Computed values

1. AgIn (space group P-3m1), +1% biaxial strain in the (0001) plane: PBE (remark: doubtful: the k-mesh, or the interpolation on it, may be too coarse) near-Fermi-level density of states (DOS, window half-width ≈ 0.2 eV) 0.399 states/eV per atom, mean magnitude of the group velocity on the Fermi surface 8.823 10⁵ m/s
2. Co2PdNi2 (space group R-3m, No. 166), under 10 GPa: r²SCAN magnetic moment per atom 1.09 μB per atom
3. GeSi5N8 (space group Pm), -1.5% uniaxial strain along [010]: PBE0@PBE calculated E_gap 6.24 eV
4. AlYO3 (space group P3m1), +2% biaxial strain in the (0001) plane: PBEsol strain along the (0001) plane normal -3.281 %